Computed values

Sn3BiAs4 (Cmmm); r2SCAN+rVV10; interband ε2 (0.5 eV) 178; interband ε2 (0.75 eV) 51; interband ε2 (1 eV) 20; interband ε2 (1.25 eV) 33; interband ε2 (1.5 eV) 59; interband ε2 (2 eV) 36